Computed values

Within SOGGA, a neutral K vacancy defect (Vac_{K}) (site 2 of 2) in K4Cu2AsSb [Amm2] (32 atoms/cell) (remark: doubtful) is found to have a total magnetic moment per cell of 0.271 Bohr magnetons and a largest local magnetic moment (spin contribution) of 0.015 Bohr magnetons. A Cd-on-Al substitution (Cd_{Al}) in Sr3AlO4F [I4/mcm] (1 out of 4) was studied in optB86b-vdW, where its total magnetic moment per cell equals 1.002 Bohr magnetons and its largest local magnetic moment (spin contribution) equals 0.171 Bohr magnetons. A neutral Ge-on-Cu antisite in CaCoCuGe2 [I-4m2] (25-atom cell) was studied in BEEF-vdW (remark: doubtful), where its total magnetic moment per cell equals 2.367 Bohr magnetons. Within PBEsol, Ge substituting for Al (site 1 of 2) in ScAlN2 [P3m1] (1 in 8) (remark: doubtful) is found to have a total magnetic moment per cell of 0.498 Bohr magnetons and a largest local magnetic moment (spin contribution) of 0.059 Bohr magnetons. Fe substituting for Si in akimotoite (MgSiO3) [R-3] (12.5% Fe) was studied in r2SCAN+rVV10 (remark: doubtful: the run may have ended in a false, metastable or unconverged electronic or spin state), where its total magnetic moment per cell equals 4 Bohr magnetons and its largest local magnetic moment (spin contribution) equals 3.357 Bohr magnetons. A Fe-on-Sn substitution (Fe_{Sn}) in stannite Cu2HgSnSe4 (1 out of 4) was studied in LDA (remark: doubtful: the moment doesn't fit the electron count, so bands are partly filled on this k-mesh), where its total magnetic moment per cell equals 3.685 Bohr magnetons and its largest local magnetic moment (spin contribution) equals 3.024 Bohr magnetons. Within SCAN+rVV10, a Ge-on-Al substitution (Ge_{Al}) in K2H2AlOF5 [Cmcm] (1 out of 4) is found to have a total magnetic moment per cell of 1 Bohr magnetons and a largest local magnetic moment (spin contribution) of 0.412 Bohr magnetons. Within BEEF-vdW, a neutral Sn self-interstitial (Sn_{i}) in ZrTiSnS6 [P3m1] (36 atoms/cell) (remark: doubtful: the moment doesn't fit the electron count, so bands are partly filled on this k-mesh) is found to have a total magnetic moment per cell of 0.663 Bohr magnetons and a largest local magnetic moment (spin contribution) of 0.078 Bohr magnetons. An In-on-Sn substitution (In_{Sn}) (site 2 of 4) in VSn4S3Se7 [P3m1] (1 out of 12) was studied in rVV10 (remark: doubtful: the cells may differ in a second way, such as a distortion that only some of them made, so their differences needn't come from the stated change), where its total magnetic moment per cell equals 3.35 Bohr magnetons. Within HSE06, a neutral In vacancy in Fr2AgInCl6 [Fm-3m] (40-atom cell) (remark: doubtful) is found to have a total magnetic moment per cell of 3 Bohr magnetons. Within TASK, Cr substituting for Si in beta-Y2Si2O7 [C2/m] (25% Cr) is found to have a total magnetic moment per cell of 2 Bohr magnetons and a largest local magnetic moment (spin contribution) of 1.977 Bohr magnetons. Within r2SCAN, a Ni-on-Cu substitution (Ni_{Cu}) in CuCNS [P6_3mc] (1 out of 8) is found to have a total magnetic moment per cell of 1 Bohr magnetons and a largest local magnetic moment (spin contribution) of 0.714 Bohr magnetons. A neutral O vacancy defect (Vac_{O}) (site 1 of 3) in BaMnO3 [R3m] (30 atoms/cell) was studied in PBEsol, where its total magnetic moment per cell equals 6 Bohr magnetons and its largest local magnetic moment (spin contribution) equals 2.811 Bohr magnetons. Within BEEF-vdW, a neutral K vacancy defect (Vac_{K}) (next to 1 Sb) in K2Ca2SbBi [P4mm] (24 atoms/cell) is found to have a total magnetic moment per cell of 0.995 Bohr magnetons and a largest local magnetic moment (spin contribution) of 0.070 Bohr magnetons. A Fe-on-Ta substitution (Fe_{Ta}) (site 2 of 2) in SrTa4O11 [P6_322] (1 out of 8) was studied in TASK, where its total magnetic moment per cell equals 3.015 Bohr magnetons and its largest local magnetic moment (spin contribution) equals 3.005 Bohr magnetons. Within r2SCAN, a neutral Al vacancy defect (Vac_{Al}) (next to 2 As and 2 P) in InAl2P2As [Cm] (36 atoms/cell) is found to have a total magnetic moment per cell of 2.999 Bohr magnetons and a largest local magnetic moment (spin contribution) of 0.403 Bohr magnetons.